DFT results

Q: What does r²SCAN give for an In atom (with a share of the trapped electrons; neighbours O at 2.18, 2.18, 2.22, 2.28 and 2.46 Å; nearest metal Zn at 2.89 Å; 3.85 Å from the defect) at interstitial H (charge -1; as a hydroxyl; nearest metals Ga at 2.3 Å, Zn at 2.4 Å, Zn at 2.7 Å, Ga at 2.8 Å and In at 2.9 Å) in low-density a-InGaZnO4 model with ρ = 5.53 g·cm⁻³ (remark: not checked against measurements; a learned potential made the glass; metals trap two of the electrons, and in HSE06 such forms are almost never as stable as charge +1; without the cell's charged background, about 0.2 eV higher per unit of positive charge; with the core hole its sign may differ)?
A: The initial-state In 1s core-level shift (CLS) from the mean In binding energy in the defect-free film is 0.44 eV and the initial-state In 1s core-level binding energy shift relative to the same atom in the defect-free structure is 0.64 eV.